Crystal, Space group, System, Theory, Remark, Result
MgLa2Pd3As4, "P-4m2, no. 115", "neutral point defect V_La, 40-atom cell", LDA, -, "near-Fermi-level density of states (DOS, window half-width ≈ 0.4 eV) 0.374 states/eV per atom"
TaMoN, "P4/nmm, no. 129", "point defect Na_Ta, 1 in 8", HISS, -, "near-Fermi-level density of states (DOS, window half-width ≈ 0.4 eV) 0.196 states/eV per atom"
Ca2Ni4ZnP3, "P-4m2, no. 115", "neutral point defect P_Ni (site 1 of 3), 30-atom cell", LDA, -, "near-Fermi-level density of states (DOS, window half-width ≈ 0.4 eV) 0.465 states/eV per atom"
ZrNbRuC, "P-6m2, no. 187", -, PBEsol, -, "near-Fermi-level density of states (DOS, window half-width ≈ 0.4 eV) 0.606 states/eV per atom"
A15 V3Al, -, "point defect Li_Al, 1 in 8", PBEsol, -, "near-Fermi-level density of states (DOS, window half-width ≈ 0.4 eV) 1.464 states/eV per atom; net spin magnetisation per cell 0.000 Bohr magnetons; maximum spin magnetic moment on a single atom 0.000 Bohr magnetons"
Mg2HfCu9, "R-3m, no. 166", "point defect Pt_Cu (site 1 of 3), 1 in 36", HISS, -, "near-Fermi-level density of states (DOS, window half-width ≈ 0.4 eV) 0.374 states/eV per atom"
SrCaZn2Sn2, "P3m1, no. 156", "point defect Sc_Sr, 1 in 4", rev-vdW-DF2, -, "near-Fermi-level density of states (DOS, window half-width ≈ 0.4 eV) 0.281 states/eV per atom"
Sc4AsTe3, I4/mmm, "I substituting for Te (site 1 of 2), 1 in 12", r2SCAN+SOC, -, "near-Fermi-level density of states (DOS, window half-width ≈ 0.4 eV) 0.632 states/eV per atom"
BaHfAs2, "C2/m, no. 12", -, r2SCAN+rVV10, -, "near-Fermi-level density of states (DOS, window half-width ≈ 0.4 eV) 0.150 states/eV per atom"
SrPtAu11, "P-1, no. 2", -, r2SCAN, -, "near-Fermi-level density of states (DOS, window half-width ≈ 0.4 eV) 0.267 states/eV per atom"
YMn2Pd9, "P4/mmm, no. 123", "point defect Zn_Mn, 1 in 4", r2SCAN, not the ground state, "near-Fermi-level density of states (DOS, window half-width ≈ 0.4 eV) 0.729 states/eV per atom; DOS spin polarization near E_F -8.69 %; net spin magnetisation per cell 14.19 Bohr magnetons; maximum spin magnetic moment on a single atom 4.292 Bohr magnetons"
Ba2CaBiO6, "R-3, no. 148", "point defect Na_Ca, 1 in 4", r2SCAN, -, "near-Fermi-level density of states (DOS, window half-width ≈ 0.4 eV) 0.902 states/eV per atom"
CaLaY2Ru, "P4/mmm, no. 123", -, r2SCAN, -, "near-Fermi-level density of states (DOS, window half-width ≈ 0.4 eV) 0.970 states/eV per atom"
Co6BGe2, "P-62m, no. 189", -, PBEsol, -, "near-Fermi-level density of states (DOS, window half-width ≈ 0.4 eV) 1.165 states/eV per atom; DOS spin polarization near E_F -49.82 %; maximum spin magnetic moment on a single atom 0.995 Bohr magnetons; magnetocrystalline anisotropy K per atom (K > 0 for an easy axis) 0.041 meV per atom; magneto-crystalline anisotropy energy (MAE) per volume (positive values favour an easy axis) 0.641 MJ/m³; M_orb for the most magnetic atomic species 0.040 Bohr magnetons"
D019 WIr3, "P6_3/mmc, no. 194", "point defect Y_W, 16.7% Y", HSE06, -, "near-Fermi-level density of states (DOS, window half-width ≈ 0.4 eV) 0.356 states/eV per atom"
YRh2PtB, P2/m, "Hf substituting for Y, 1 in 6", r2SCAN, -, "near-Fermi-level density of states (DOS, window half-width ≈ 0.4 eV) 0.309 states/eV per atom"